Simulation summary

Formula; System; Theory; Remark; Hf 4f7/2 core-level binding energy (CLBE, from the surface's pre-adsorption vacuum level, aligned to one measured peak) [eV]
hydroxylated (-111) face of monoclinic-phase HfO2 bearing 2.3 terminal and 2.3 bridging OH groups per square nanometer; "surface Hf atom (bonded to 6 O, and to O of the adsorbate; 1.6 Å below the adsorbate-free surface's top heavy atom) beside the adsorbed product of the step O-H* + O-Ga(OH)2* → (O)2Ga(OH)* + H2O (earlier: GaMe3 binds at O-H and loses Me as CH4, then H2O replaces the grafted group's Me with OH, releasing CH4 (twice)), surface coverage 0.76 nm⁻²"; HSE06 ΔSCF on r2SCAN+rVV10 geometries; "its lab check passed, but had no case like this; its calibration, in a metal, may not carry over; the product may have lower forms; less sure for a transition metal in a compound"; 21.61